Computed values

Lu2Ni2In (Cmmm, #65), top surface (010), transport along [001], monocrystalline, completely diffuse boundary scattering, cell chosen with a < b by r2SCAN + a Boltzmann size-effect model (remark: not checked against measurements; its bulk resistivity comes from a calculation that missed its lab check) => square-wire resistivity at 295 K and 5 nm linewidth 22.0 micro-ohm cm, square-wire resistivity at 295 K and 10 nm linewidth 17.4 micro-ohm cm, square-wire resistivity at 295 K and 20 nm linewidth 14.8 micro-ohm cm
Ni3Sn4 (C2/m, #12), no grain boundaries, completely diffuse surface scattering, orientation average by r2SCAN + a Boltzmann size-effect model (remark: not checked against measurements; its bulk resistivity comes from a calculation that missed its lab check) => square-wire resistivity at 295 K and 5 nm linewidth 49.2 micro-ohm cm, square-wire resistivity at 295 K and 10 nm linewidth 32.2 micro-ohm cm, square-wire resistivity at 295 K and 20 nm linewidth 23.5 micro-ohm cm, square-wire resistivity at 295 K and 50 nm linewidth 18.4 micro-ohm cm
Lu2Ni2Al (Immm, #71), single-crystalline, (001) top surface, I ∥ [100], specularity parameter p = 0 at all surfaces by r2SCAN + a Boltzmann size-effect model (remark: not checked against measurements; its bulk resistivity comes from a calculation that missed its lab check) => square-wire resistivity at 295 K and 5 nm linewidth 19.3 micro-ohm cm, square-wire resistivity at 295 K and 10 nm linewidth 14.9 micro-ohm cm, square-wire resistivity at 295 K and 20 nm linewidth 12.6 micro-ohm cm
Ni2AuSn4 (R-3m, #166), no grain boundaries, completely diffuse surface scattering, orientation average by r2SCAN + a Boltzmann size-effect model (remark: not checked against measurements; its bulk resistivity comes from a calculation that missed its lab check) => square-wire resistivity at 295 K and 5 nm linewidth 43.7 micro-ohm cm, square-wire resistivity at 295 K and 10 nm linewidth 27.4 micro-ohm cm, square-wire resistivity at 295 K and 20 nm linewidth 19.2 micro-ohm cm, square-wire resistivity at 295 K and 50 nm linewidth 14.3 micro-ohm cm
YCoSi2 (Cmcm, #63), single-crystalline, (111) top surface, I ∥ [10-1], specularity parameter p = 0 at all surfaces by r2SCAN + a Boltzmann size-effect model (remark: not checked against measurements; its bulk resistivity comes from a calculation that missed its lab check) => square-wire resistivity at 295 K and 5 nm linewidth 33.2 micro-ohm cm, square-wire resistivity at 295 K and 10 nm linewidth 25.3 micro-ohm cm, square-wire resistivity at 295 K and 20 nm linewidth 21.4 micro-ohm cm
C14 YOs2 (P63/mmc, #194), single-crystalline, (11-20) top surface, I ∥ [0001], specularity parameter p = 0 at all surfaces by PBEsol + a Boltzmann size-effect model (remark: not checked against measurements; its bulk resistivity comes from a calculation that missed its lab check; the phonons aren't converged; the lattice has imaginary phonons at 295 K in one or more functionals; the mean free path is too short for Boltzmann transport to be reliable) => square-wire resistivity at 295 K and 5 nm linewidth 55.6 micro-ohm cm, square-wire resistivity at 295 K and 10 nm linewidth 51.6 micro-ohm cm, square-wire resistivity at 295 K and 20 nm linewidth 49.7 micro-ohm cm